an O dangling bond (backed by two Hf) with Cl in place of the O near the interface of amorphous HfO2 on monolayer MoS2, 1.4 Å into the amorphous HfO2 from interface 2 by HSE06+D3(BJ) (remark: one site in one model; shallow levels aren't counted) → equilibrium defect charge for any Fermi-level position within the band gap of monolayer MoS2 0.00 e
S_O near the a-SiO2/monolayer MoS2 interface, d = 4.1 Å from interface 2 into a-SiO2, local coordination 2 × Si by HSE06+D3(BJ) (remark: one site in one model; shallow levels aren't counted) → equilibrium defect charge for any Fermi-level position within the band gap of monolayer MoS2 0.00 e
an S vacancy with added O near the interface of amorphous Al2O3 on monolayer MoS2, 1.5 Å into the monolayer MoS2 from interface 1 by HISS (remark: one site in one model; shallow levels aren't counted) → equilibrium defect charge for any Fermi-level position within the band gap of monolayer MoS2 0.00 e